Computed values

* reaction Ru(Me-amd)(CO)2* → Ru(Me-amd)(CO)* + CO* on Ru(10-15), Me-amd: N,N'-dimethylacetamidinate: harmonic transition-state theory on r2SCAN+rVV10//rev-vdW-DF2 (remark: the same calculation in rev-vdW-DF2 missed its lab check on barriers) log10 k$_{fwd}$ (s⁻¹) at 200 °C 11.8, log10 k$_{fwd}$ (s⁻¹) at 300 °C 12.0, log10 k$_{fwd}$ (s⁻¹) at 400 °C 12.2, log10 of the site-normalized backward rate constant in s⁻¹ at unit coverages, 300 °C 10.3
* TiSi(210) surface reaction CH$_{2}$CHC* → CHCHC* + H* (Si-terminated slab, cell edges b < c < a): harmonic transition-state theory on r2SCAN+rVV10//rev-vdW-DF2 (remark: the same calculation in rev-vdW-DF2 missed its lab check on barriers) log10 k$_{fwd}$ (s⁻¹) at 200 °C 4.2, log10 k$_{fwd}$ (s⁻¹) at 300 °C 5.7, log10 k$_{fwd}$ (s⁻¹) at 400 °C 6.7, log10 of the site-normalized backward rate constant in s⁻¹ at unit coverages, 300 °C 6.1
* MoN(PF$_{3}$)$_{2}$* dissociation to Mo(PF$_{3}$)$_{2}$* and N* on β-Mo$_{2}$N(001) (Mo/N termination): harmonic transition-state theory on r2SCAN+rVV10//rev-vdW-DF2 (remark: the same calculation in rev-vdW-DF2 missed its lab check on barriers) log10 k$_{fwd}$ (s⁻¹) at 200 °C 8.7, log10 k$_{fwd}$ (s⁻¹) at 300 °C 9.4, log10 k$_{fwd}$ (s⁻¹) at 400 °C 9.8, log10 of the site-normalized backward rate constant in s⁻¹ at unit coverages, 300 °C 6.7
* loss of one H atom from adsorbed CNH to the W(110) surface, leaving CN* and H*: harmonic transition-state theory on r2SCAN+rVV10//rev-vdW-DF2 (remark: the same calculation in rev-vdW-DF2 missed its lab check on barriers) log10 k$_{fwd}$ (s⁻¹) at 200 °C 3.5, log10 k$_{fwd}$ (s⁻¹) at 300 °C 5.2, log10 k$_{fwd}$ (s⁻¹) at 400 °C 6.4, log10 of the site-normalized backward rate constant in s⁻¹ at unit coverages, 300 °C -4.0
* Al(N(CH$_{3}$)$_{2}$)Br$_{2}$(ad) dissociation to Al(N(CH$_{3}$)$_{2}$)Br(ad) + Br(ad) over Al$_{3}$Ti(110) (Al termination): harmonic transition-state theory on RPBE//rev-vdW-DF2 log10 k$_{fwd}$ (s⁻¹) at 200 °C 11.2, log10 k$_{fwd}$ (s⁻¹) at 300 °C 11.4, log10 k$_{fwd}$ (s⁻¹) at 400 °C 11.6, log10 of the site-normalized backward rate constant in s⁻¹ at unit coverages, 300 °C 10.9, log10 of the reactive sticking coefficient at 300 °C 0.0
* reaction IrO(MeCp)* → Ir(MeCp)* + O* on Ir(111): harmonic transition-state theory on RPBE//rev-vdW-DF2 log10 k$_{fwd}$ (s⁻¹) at 200 °C 13.0, log10 k$_{fwd}$ (s⁻¹) at 300 °C 13.1, log10 k$_{fwd}$ (s⁻¹) at 400 °C 13.1, log10 of the site-normalized backward rate constant in s⁻¹ at unit coverages, 300 °C 5.2
* reaction WF$_{6}$* + H* → WF$_{5}$* + HF* on Si-terminated tetragonal WSi$_{2}$(112): harmonic transition-state theory on rev-vdW-DF2 (remark: this method missed its lab check on barriers; only an estimate, as no saddle converged; further bonds break past the saddle) base-10 logarithm of the per-site forward rate constant in s⁻¹ at 200 °C and unit coverages -4.0, base-10 logarithm of the per-site forward rate constant in s⁻¹ at 300 °C and unit coverages -1.3, base-10 logarithm of the per-site forward rate constant in s⁻¹ at 400 °C and unit coverages 0.6, log10 of the site-normalized backward rate constant in s⁻¹ at unit coverages, 300 °C 5.3
* step in which adsorbed CH$_{3}$C(O)N and adsorbed O react to give adsorbed CH$_{2}$C(O)N and adsorbed OH on Cu(111): harmonic transition-state theory on rev-vdW-DF2 (remark: this method missed its lab check on barriers) base-10 logarithm of the per-site forward rate constant in s⁻¹ at 200 °C and unit coverages 1.7, base-10 logarithm of the per-site forward rate constant in s⁻¹ at 300 °C and unit coverages 3.5, base-10 logarithm of the per-site forward rate constant in s⁻¹ at 400 °C and unit coverages 4.8, log10 of the site-normalized backward rate constant in s⁻¹ at unit coverages, 300 °C 10.2
* the reaction AlCl3* → AlCl2* + Cl* on Al/Rh-terminated RhAl(110): harmonic transition-state theory on RPBE//rev-vdW-DF2 (remark: it probably has a faster way to split) log10 k$_{fwd}$ (s⁻¹) at 200 °C 12.2, log10 k$_{fwd}$ (s⁻¹) at 300 °C 12.3, log10 k$_{fwd}$ (s⁻¹) at 400 °C 12.3, log10 of the site-normalized backward rate constant in s⁻¹ at unit coverages, 300 °C 10.7, log10 of the reactive sticking coefficient at 300 °C 0.0
* reaction Mo(PhEt)* + O* → Mo* + cyclo[C(CH2CH3)(O)CHCHCHCHCH]* on Mo(321), PhEt: ethylbenzene: harmonic transition-state theory on optB88-vdW//rev-vdW-DF2 (remark: the same calculation in rev-vdW-DF2 missed its lab check on barriers; the saddle is only one stage's, and another may be higher; the barrier may be too low, as DFT didn't follow the whole path; DFT didn't follow the whole path) base-10 logarithm of the per-site forward rate constant in s⁻¹ at 200 °C and unit coverages -13.1, base-10 logarithm of the per-site forward rate constant in s⁻¹ at 300 °C and unit coverages -8.6, base-10 logarithm of the per-site forward rate constant in s⁻¹ at 400 °C and unit coverages -5.4, log10 of the site-normalized backward rate constant in s⁻¹ at unit coverages, 300 °C 6.1
* formation of Al* and I* from AlI* on an Al$_{3}$Ta(110) slab with Al termination: harmonic transition-state theory on r2SCAN+rVV10//rev-vdW-DF2 (remark: the same calculation in rev-vdW-DF2 missed its lab check on barriers; the surface itself rearranges; the saddle has no imaginary mode on a rigid slab) log10 k$_{fwd}$ (s⁻¹) at 200 °C 11.9, log10 k$_{fwd}$ (s⁻¹) at 300 °C 12.0, log10 k$_{fwd}$ (s⁻¹) at 400 °C 12.2
* the reaction SiH3Cl* → SiH2Cl* + H* on Si-terminated C54-TiSi2(111) precovered with 10.3 Cl per nm², 1.36 nm² cell: harmonic transition-state theory on optB88-vdW//rev-vdW-DF2 (remark: the same calculation in rev-vdW-DF2 missed its lab check on clean surfaces' barriers; the surface itself rearranges; the layer rearranges into a lower form than its reference; the layer has a lower arrangement that the search missed; counts from the reactant's rearranged layer; the top may be too high, as its layer is in a higher form than the reactant's; may include a further rebuilding of the surface) log10 k$_{fwd}$ (s⁻¹) at 200 °C -3.6, log10 k$_{fwd}$ (s⁻¹) at 300 °C -1.1, log10 k$_{fwd}$ (s⁻¹) at 400 °C 0.7
* reaction Rh(cyclo[CH2CHCHCHCHCH])(MeCp)* → Rh(MeCp)* + cyclo[CH2CHCHCHCHCH]* on Rh(211): harmonic transition-state theory on r2SCAN+rVV10//rev-vdW-DF2 (remark: the same calculation in rev-vdW-DF2 missed its lab check on barriers; a bond is so stretched that an adsorbate may be little more than its pieces; the slab's lower magnetic state isn't used) log10 k$_{fwd}$ (s⁻¹) at 200 °C 8.4, log10 k$_{fwd}$ (s⁻¹) at 300 °C 9.2, log10 k$_{fwd}$ (s⁻¹) at 400 °C 9.8
* decomposition of chemisorbed or physisorbed CH$_{3}$O to surface-bound CH$_{3}$ and O on Ni/Si-terminated NiSi(111): harmonic transition-state theory on optB88-vdW//rev-vdW-DF2 (remark: the same calculation in rev-vdW-DF2 missed its lab check on barriers) log10 k$_{fwd}$ (s⁻¹) at 200 °C -1.6, log10 k$_{fwd}$ (s⁻¹) at 300 °C 1.1, log10 k$_{fwd}$ (s⁻¹) at 400 °C 3.0, log10 of the site-normalized backward rate constant in s⁻¹ at unit coverages, 300 °C -11.2
* the reaction SiH2* → SiH* + H* on Si-terminated IrSi(011) (axes b < a < c): harmonic transition-state theory on rev-vdW-DF2 (remark: this method missed its lab check on barriers; no saddle, as the path falls straight to the products) log10 k$_{fwd}$ (s⁻¹) at 200 °C 8.3, log10 k$_{fwd}$ (s⁻¹) at 300 °C 9.0, log10 k$_{fwd}$ (s⁻¹) at 400 °C 9.6, log10 of the site-normalized backward rate constant in s⁻¹ at unit coverages, 300 °C 9.1
* the reaction cyclo[CCHCHCHCH]* → cyclo[CCCHCHCH]* + H* on Al-terminated γ-TiAl(110): harmonic transition-state theory on rev-vdW-DF2 (remark: this method missed its lab check on barriers) log10 k$_{fwd}$ (s⁻¹) at 200 °C 13.0, log10 k$_{fwd}$ (s⁻¹) at 300 °C 13.1, log10 k$_{fwd}$ (s⁻¹) at 400 °C 13.1, log10 of the site-normalized backward rate constant in s⁻¹ at unit coverages, 300 °C 2.4
* *CHCHC → *CHC + *CH on the Si-terminated (10$\bar{1}$2) facet of TaSi$_{2}$: harmonic transition-state theory on r2SCAN+rVV10//rev-vdW-DF2 (remark: the same calculation in rev-vdW-DF2 missed its lab check on barriers; the surface itself rearranges; a much lower path may exist) log10 k$_{fwd}$ (s⁻¹) at 200 °C -7.1, log10 k$_{fwd}$ (s⁻¹) at 300 °C -3.5, log10 k$_{fwd}$ (s⁻¹) at 400 °C -1.0
* surface reaction Ti(HF)NF_ads → TiNF_ads + HF_ads at the N/Ti-terminated (100) surface of TiN: harmonic transition-state theory on optB88-vdW//rev-vdW-DF2 (remark: the same calculation in rev-vdW-DF2 missed its lab check on barriers; freeing the products takes more than this barrier; a reactant or product has no intact minimum) log10 k$_{fwd}$ (s⁻¹) at 200 °C 9.4, log10 k$_{fwd}$ (s⁻¹) at 300 °C 10.0, log10 k$_{fwd}$ (s⁻¹) at 400 °C 10.4
* surface reaction CH$_{3}$CC(a) → CH$_{2}$CC(a) + H(a) on the N termination of ε-TaN(10$\bar{1}$1): harmonic transition-state theory on optB88-vdW//rev-vdW-DF2 (remark: the same calculation in rev-vdW-DF2 missed its lab check on barriers) log10 k$_{fwd}$ (s⁻¹) at 200 °C 8.5, log10 k$_{fwd}$ (s⁻¹) at 300 °C 9.3, log10 k$_{fwd}$ (s⁻¹) at 400 °C 9.9, log10 of the site-normalized backward rate constant in s⁻¹ at unit coverages, 300 °C 1.3
* the reaction COOH* → CO* + OH* on Si-terminated NbSi2(10-12): harmonic transition-state theory on RPBE//rev-vdW-DF2 (remark: the surface itself rearranges) log10 k$_{fwd}$ (s⁻¹) at 200 °C 4.0, log10 k$_{fwd}$ (s⁻¹) at 300 °C 5.7, log10 k$_{fwd}$ (s⁻¹) at 400 °C 6.9, log10 of the site-normalized backward rate constant in s⁻¹ at unit coverages, 300 °C -6.4
* the reaction AlH(CH3)* → AlH* + CH3* on Al/Ni-terminated NiAl(110): harmonic transition-state theory on optB88-vdW//rev-vdW-DF2 (remark: the same calculation in rev-vdW-DF2 missed its lab check on barriers) log10 k$_{fwd}$ (s⁻¹) at 200 °C 1.8, log10 k$_{fwd}$ (s⁻¹) at 300 °C 3.6, log10 k$_{fwd}$ (s⁻¹) at 400 °C 4.8, log10 of the site-normalized backward rate constant in s⁻¹ at unit coverages, 300 °C 11.9
* decomposition of SiHBr* into SiH* and Br* over the Mo/Si-terminated (110) facet of MoSi$_{2}$ in its tetragonal phase: harmonic transition-state theory on rev-vdW-DF2 (remark: this method missed its lab check on barriers) log10 k$_{fwd}$ (s⁻¹) at 200 °C 11.0, log10 k$_{fwd}$ (s⁻¹) at 300 °C 11.4, log10 k$_{fwd}$ (s⁻¹) at 400 °C 11.6, log10 of the site-normalized backward rate constant in s⁻¹ at unit coverages, 300 °C 7.1
* splitting of Mo(CO)3* into Mo(CO)2* and CO* on the Mo3Si(110) surface with silicon as the outermost layer: harmonic transition-state theory on RPBE//rev-vdW-DF2 (remark: an earlier saddle may be higher) log10 k$_{fwd}$ (s⁻¹) at 200 °C 5.4, log10 k$_{fwd}$ (s⁻¹) at 300 °C 6.6, log10 k$_{fwd}$ (s⁻¹) at 400 °C 7.4, log10 of the site-normalized backward rate constant in s⁻¹ at unit coverages, 300 °C 8.3
* H atom transfer from adsorbed CH$_{3}$CCHCCH$_{2}$ to the Al-terminated θ-CuAl$_{2}$(001) surface, leaving CH$_{2}$CCHCCH$_{2}$*: harmonic transition-state theory on r2SCAN+rVV10//rev-vdW-DF2 (remark: the same calculation in rev-vdW-DF2 missed its lab check on barriers) log10 k$_{fwd}$ (s⁻¹) at 200 °C 2.4, log10 k$_{fwd}$ (s⁻¹) at 300 °C 4.1, log10 k$_{fwd}$ (s⁻¹) at 400 °C 5.4, log10 of the site-normalized backward rate constant in s⁻¹ at unit coverages, 300 °C 9.3